Simulation summary

Formula & Space group & Case & Theory & Result & experiment \\
\hline
AlPdTiLi & F-43m & - & DFT-r2SCAN & a 6.125 Å; crystal density 5.441 g/cm³; mean nearest-neighbour distance 2.652 Å & - \\
Cd2MgZn3S6 & P1 & - & DFT-r2SCAN & a 6.844 Å; b lattice parameter 6.850 Å; lattice constant c 6.856 Å; crystal density 4.035 g/cm³; mean nearest-neighbour distance 2.376 Å & - \\
ordered GeS0.5Te0.5 & R3m & pressure: 2 GPa & r²SCAN+rVV10 & a 3.950 Å; lattice constant c 20.07 Å; crystal density 5.602 g/cm³; mean nearest-neighbour distance 2.663 Å; shortest bond length from Te to its first coordination sphere 2.765 Å; maximum first-shell Te–neighbour separation r_max 2.765 Å & - \\
ordered Si0.5Sn0.5 & R-3m & uniaxial [0001] strain of -1% & DFT-r2SCAN & a 4.218 Å; lattice constant c 20.99 Å; crystal density 4.522 g/cm³; mean nearest-neighbour distance 2.547 Å; shortest bond length from Si to its first coordination sphere 2.518 Å; maximum first-shell Si–neighbour separation r_max 2.577 Å & - \\
ordered Zr0.5Ti0.5Te2 & C2/m & uniaxial [100] strain of +2.4% & rVV10 & a 15.33 Å; b lattice parameter 3.911 Å; lattice constant c 6.805 Å; crystal density 5.965 g/cm³; mean nearest-neighbour distance 2.848 Å; shortest bond length from Zr to its first coordination sphere 2.913 Å & - \\
AuPdBa2P2 & P-6m2 & pressure: 4 GPa & DFT-PBEsol & a 4.200 Å; lattice constant c 9.024 Å; crystal density 7.709 g/cm³; mean nearest-neighbour distance 2.703 Å; shortest bond length from Ba to its first coordination sphere 3.260 Å; maximum first-shell Ba–neighbour separation r_max 3.365 Å & - \\
GaB3N2P2 & Imm2 & - & r²SCAN+D3(BJ) & a 3.004 Å; b lattice parameter 13.99 Å; lattice constant c 5.135 Å; crystal density 2.956 g/cm³; mean nearest-neighbour distance 1.699 Å & - \\
GaIn3SbAs3 & Amm2 & - & DFT-r2SCAN & a 4.328 Å; b lattice parameter 8.634 Å; lattice constant c 12.23 Å; crystal density 5.526 g/cm³; mean nearest-neighbour distance 2.576 Å & - \\
1T-PtS2 & P-3m1 & - & HSE06+D3 & a 3.533 Å; lattice constant c 5.133 Å; crystal density 7.755 g/cm³; mean nearest-neighbour distance 2.371 Å; shortest bond length from S to its first coordination sphere 2.371 Å; maximum first-shell S–neighbour separation r_max 2.371 Å & a = 3.537 Å (CdI2 type), density = 7.66 g/cm³ (298 K) \\
NiCo3 & Pm-3m & pressure: 1.5 GPa & DFT-r2SCAN & a 3.490 Å; crystal density 9.199 g/cm³; mean nearest-neighbour distance 2.468 Å; shortest bond length from Co to its first coordination sphere 2.468 Å; maximum first-shell Co–neighbour separation r_max 2.468 Å; volumetric strain -0.661 % & - \\
ordered Hg0.5Zn0.5Te & I-42d & pressure: 3 GPa & DFT-HSE06 & a 6.235 Å; lattice constant c 12.39 Å; crystal density 7.184 g/cm³; mean nearest-neighbour distance 2.654 Å; shortest bond length from Te to its first coordination sphere 2.612 Å; maximum first-shell Te–neighbour separation r_max 2.783 Å & - \\
ordered InAs0.8Sb0.2 & R3m & - & DFT-r2SCAN & a 4.384 Å; lattice constant c 53.73 Å; crystal density 5.544 g/cm³; mean nearest-neighbour distance 2.660 Å; shortest bond length from As to its first coordination sphere 2.635 Å; maximum first-shell As–neighbour separation r_max 2.670 Å & - \\